Calculated properties

- dmbd adsorbed on Ru(0001), dmbd: 2,3-dimethylbutadiene: r²SCAN+rVV10//rev-vdW-DF2 (remark: the same calculation in rev-vdW-DF2 missed its lab check) adsorption energy (negative if bound) -2.95 eV, formation energy (against CH4(g) and H2(g)) 3.56 eV
- SiCl4 adsorbed on bare TiN(100), coverage 0.86 per nm², intact: r²SCAN+rVV10 (remark: this method missed its lab check; at best metastable, as a reacted form is lower in r2SCAN+rVV10) adsorption energy (negative if bound) -2.17 eV
- N2H4 on the 2×1 Si(100) surface, each dimer half NH2- and half H-terminated, with the NH2 ends all on one side of the row, adsorbed without dissociation, 0.85/nm²: HSE06-D3//r²SCAN+rVV10 (remark: not checked against measurements) adsorption energy (negative if bound) -0.51 eV
- O3 on Cl-terminated Si0.5Ge0.5(100)-(2×1), with one Cl per dimer atom, adsorbed without dissociation, 0.82/nm²: r²SCAN+rVV10 (remark: not checked against measurements; one random arrangement of the alloy; at best metastable, as a reacted form is lower in r2SCAN+rVV10; a bond of the surface opens) adsorption energy (negative if bound) -1.52 eV
- aniline adsorbed on α-cristobalite SiO2(101) with 2.4 OSiMe3 and 2.4 OH per nm², adsorbed without dissociation, 0.61/nm²: RPBE-D3//r²SCAN+rVV10 (remark: not checked against measurements; distant slab atoms move, so it may depend on the cell's size; one of several forms of this termination) adsorption energy (negative if bound) -0.78 eV
- aniline adsorbed on bare α-Al2O3(0001), adsorbed without dissociation, 0.73/nm²: RPA@PBEsol//r²SCAN+rVV10 adsorption energy (negative if bound) -1.97 eV
- SiCl4 adsorbed on the N-precovered (7.3 nm⁻²), Si-terminated (112) surface of tetragonal MoSi2, surface cell area 1.24 nm²: optB88-vdW//rev-vdW-DF2 (remark: the same calculation in rev-vdW-DF2 missed its lab check on clean surfaces; the surface itself rearranges; the layer has a lower arrangement that the search missed; may include a further rebuilding of the surface) adsorption energy (negative if bound) -0.65 eV, change in adsorption energy from the clean surface (positive if weaker) -0.14 eV
- RuCp2 adsorbed on β-Si3N4(0001) with 6.0 OH and 6.0 NH per nm², coverage 0.67 per nm², intact: rev-vdW-DF2//r²SCAN+rVV10 (remark: not checked against measurements; the surface is metastable, as it has a lower form) adsorption energy (negative if bound) -0.53 eV
- adsorbed RuF4 on the Al-terminated (100) surface of RuAl at a preadsorbed Al coverage of 9.3 atoms nm⁻², surface cell area 1.07 nm²: r²SCAN+rVV10//rev-vdW-DF2 (remark: the same calculation in rev-vdW-DF2 missed its lab check on clean surfaces; an adsorbed state may be short-lived) adsorption energy (negative if bound) -7.03 eV, change in adsorption energy from the clean surface (positive if weaker) 1.46 eV
- TiF4 adsorbed on the bare (111) facet of Ir, adsorbed without dissociation, 0.98/nm²: r²SCAN+rVV10 (remark: this method missed its lab check) adsorption energy (negative if bound) -0.59 eV
- BMe3 adsorbed on bare Ge(100), with buckled dimers (p(2×2)), adsorbed without dissociation, 0.78/nm²: RPBE-D3//r²SCAN+rVV10 (remark: the same calculation in r2SCAN+rVV10 missed its lab check) adsorption energy (negative if bound) -0.37 eV
- Hf(NMe2)4 adsorbed on bare rutile TiO2(110), adsorbed without dissociation, 0.87/nm²: HSE06-D3//r²SCAN+rVV10 (remark: not checked against measurements; partly dissociated, with a bond stretched by over 18%; the gap nearly closes, so it's sensitive to the cell and method; depends on the slab's thickness; at best metastable, as a reacted form is lower in r2SCAN+rVV10) adsorption energy (negative if bound) -2.81 eV